DFT results

Hf2SnS2Se4 (P3m1) by HSE06+D3(BJ) -> computed lowest direct bandgap 1.987 eV
AgInGeSe4 (I-4), +0.5% uniaxial strain along [001] by hybrid DFT (HSE06) -> computed bandgap 1.9 eV; vs experiment: unstrained AgInGeSe4 (tetragonal): band gap 1.58 eV
Zr3S5Te (P31m) by r²SCAN+rVV10 -> mass density 4.170 g/cm³, mean nearest-neighbor separation 2.596 Å, unit-cell parameter a 6.453 Å, lattice parameter c 6.202 Å, mean interatomic distance between zirconium and its 6 nearest neighbouring atoms 2.623 Å
K2SeCl4 (I4/mmm), on the lattice of K2TeCl4 by SevenNet-l3i5 (machine-learned potential) -> lowest zone-centre optic mode frequency (negative when imaginary) 47.66 cm^-1
MnFe7 (Fm-3m) by MACE-MPA-0 (machine-learned potential) -> volume per atom 11 Å^3/atom
ordered Hf0.5Zr0.5S1.5Se0.5 (Pm), uniaxial [001] strain of +1% by r²SCAN+D3(BJ) (remark: without LO-TO splitting) -> highest Γ-point phonon frequency 318 cm^-1
ordered In0.6Ga0.4As0.2Sb0.8 (R3m) by HISS -> volume per atom 31 Å^3/atom
YMn2Cu (R3m) by RPA@PBEsol (remark: doubtful: it includes the strain energy of another functional's geometry) -> enthalpy of formation 0.1 eV/atom
VNb6In (Pm-3) by DFT (r2SCAN) -> λe-ph 0.551, electron MFP at 300 K 2.626 nm
Fe6SbSi (P4/mmm) by DFT (r2SCAN) (remark: doubtful: it relaxed to a cell whose proportions differ from the given one's by over 8%) -> lowest zone-centre optic mode frequency (negative when imaginary) 120.5 cm^-1
WCu3 (P6_3/mmc), keeping the WIr3 lattice by DFT (r2SCAN) -> mean nearest-neighbor separation 2.700 Å, average of the 12 shortest interatomic distances from the Cu site 2.736 Å
SnSi3 (Pmmn), -2.25% biaxial strain in the (010) plane by DFT-LDA -> lowest zone-centre optic mode frequency (negative when imaginary) 68.09 cm^-1
Ge4SSeTe2 (R3m), -1.5% biaxial strain in the (0001) plane by rev-vdW-DF2 -> E_strain 3.312 meV atom⁻¹, average of the two in-plane principal stresses (tension taken as positive) -1.397 GPa
Lu2InGaN4 (Amm2) by optB88-vdW -> enthalpy of formation -1.1 eV/atom
wurtzite beryllium monoxide by DFT (r2SCAN) -> vt (polycrystal) 7.385 km s⁻¹, θD from elastic constants 1276 K; vs experiment: transverse speed of sound 7280 m/s (porosity 0.006), Debye temperature 1200 K (approximate)
ordered Sr0.5Ca0.5Cd (Fm-3m), keeping the SrCaAg2 lattice by hybrid DFT (HSE06) -> computed bandgap 0.0 eV
AgLiHgSiS4 (I-4) by Hartree-Fock+SOC -> Hill-averaged shear modulus GH 20.88 GPa, Hill Young's modulus EH 54.20 GPa, second-order elastic constant C11 71.36 GPa, second-order elastic constant C12 43.10 GPa, second-order elastic constant C13 30.87 GPa
Al6N5P (P31m) by LAK -> enthalpy of formation -1.3 eV/atom
LaLu3S8 (P1) by DFT (PBEsol) -> vt (polycrystal) 2.238 km s⁻¹, θD from elastic constants 266.4 K
NiAgCu3 (Imm2), +3% (001) biaxial strain, out-of-plane dimension fixed by hybrid DFT (HSE06) -> mean density of states in a window of roughly ±0.2 eV centred on EF 0.282 states/eV per atom, E_strain 18.26 meV atom⁻¹, average of the two in-plane principal stresses (tension taken as positive) 6.996 GPa
La4Sc2O9 (Cm) by HSE12s -> max. Γ phonon freq. (computed cell) 627.0 cm^-1
CdHg5Se2Te4 (Cm), at 3 GPa by MACE-MPA-0 (machine-learned potential) -> lowest zone-centre optic mode frequency (negative when imaginary) 18.37 cm^-1
MgAuSb (F-43m) by DFT (r2SCAN) -> enthalpy of formation -0.5 eV/atom
ordered Sr0.5Ca0.5Br (R-3m) by hybrid DFT (HSE06) (remark: without LO-TO splitting) -> highest Γ-point phonon frequency 150 cm^-1
PdCoO2 delafossite by PET-OMat-S (machine-learned potential) -> lowest zone-centre optic mode frequency (negative when imaginary) 156.6 cm^-1
SrSn5Te6 (C2/m) by DFT (r2SCAN) (remark: without LO-TO splitting) -> highest Γ-point phonon frequency 130 cm^-1
ordered Sr0.5Ca0.5S3 (P-4) by BEEF-vdW -> bulk modulus B0 35 GPa
ordered BeS0.5Se0.5 (P-4m2), under biaxial strain of +2% in the (100) plane by vdW-DF3-opt2 -> volume per atom 16 Å^3/atom
NbSnO4 (P2_13) by DFT (r2SCAN) -> computed bandgap 0.0 eV
Ru3RhAl4 (Pmmm) by BLYP (remark: doubtful: it includes the strain energy of another functional's geometry) -> enthalpy of formation -0.8 eV/atom
TiGe2C3 (P6_3mc), keeping the TiSi2C3 lattice by hybrid DFT (HSE06) -> computed bandgap 1.6 eV
Al6WO12 (R-3) by MACE-MPA-0 (machine-learned potential) -> volume per atom 9 Å^3/atom